Calculated properties

When Ta2Nb5Mo4 (C2/m, No. 12) is calculated with r²SCAN, the C_abs/V of a small sphere in water (400–700 nm) is 11 μm²/μm³ and the C_abs/V of a small sphere in water (700–1350 nm) is 4.2 μm²/μm³.
When FeRh4CuIn2 (P4/mmm) is calculated with r²SCAN, the slope of ln(magnetic moment) vs. ln(volume) is 0.34 and the bulk modulus (K) is 189 GPa.
We ran r2SCAN+rVV10 on C12H12N6O8 (P2_1/c, No. 14) and found that its average volume of carbon atoms by Bader partitioning is 7.1 Å³, its average volume of hydrogen atoms by Bader partitioning is 4.4 Å³, its average volume of oxygen atoms by Bader partitioning is 17.1 Å³ and its average volume of nitrogen atoms by Bader partitioning is 12.2 Å³.
We ran r²SCAN on La2Au4Zn3Al (P-4m2, No. 115) and found that its bulk modulus K is 97 GPa.
When Ba4In6Bi7 (Im-3m, No. 229) is calculated with r2SCAN+rVV10, the reflectivity for light of wavelength 450 nm is 60 %, the reflectivity for light of wavelength 550 nm is 60 %, the reflectivity for light of wavelength 633 nm is 59 % and the reflectivity for light of wavelength 650 nm is 59 %.
We ran r²SCAN on K2Ta2O3F6 (Pnma, No. 62) and found that its shortest Ta–O distance is 1.90 Å, its shortest Ta–F distance is 1.96 Å and its shortest K–F distance is 2.71 Å.
When Y3RhIr2Zn2In (Amm2, No. 38) is calculated with r²SCAN, the 11 component of the elastic stiffness tensor in Voigt notation is 143 GPa, the 12 component of the elastic stiffness tensor in Voigt notation is 101 GPa, the 13 component of the elastic stiffness tensor in Voigt notation is 99.7 GPa, the 22 component of the elastic stiffness tensor in Voigt notation is 154 GPa, the 23 component of the elastic stiffness tensor in Voigt notation is 91.5 GPa and the 33 component of the elastic stiffness tensor in Voigt notation is 161 GPa.
We ran r2SCAN shifted to the HSE06 gap on TlOs(SO4)2 (C2/m, No. 12) and found that its RI (589 nm, ⊥ bc plane) is 1.80, its refractive index n_c at 589 nm is 1.87 and its RI at 589 nm (along b) is 1.99.
We ran r²SCAN on HfGa (Pbcm, No. 57) and found that its reflectivity for light of wavelength 450 nm is 47 %, its reflectivity for light of wavelength 550 nm is 51 %, its reflectivity for light of wavelength 633 nm is 53 % and its reflectivity for light of wavelength 650 nm is 53 %.
When Ti5Pt3O (P6_3/mcm, No. 193) is calculated with r²SCAN, the hyperbolic window width is 0.00 eV and the average imaginary part of the interband relative permittivity (800–2500 nm) is 36.
We ran r2SCAN+rVV10 on BiCu2Se3 (Cc, No. 9) and found that its formation energy from the elements is -0.21 eV per atom.
We ran r2SCAN+rVV10 shifted to the HSE06 gap on hexagonal Cd(OH)2 and found that its long-wavelength refractive index is 1.75, its high-frequency dielectric constant is 3.07, its n(589 nm) is 1.78, its Δn (long-wavelength limit) is 0.083, its optical birefringence at 589 nm is 0.104 and its V_d is 35. In the lab, it shows a refractive index of 1.802 (at 589 nm, middle principal value).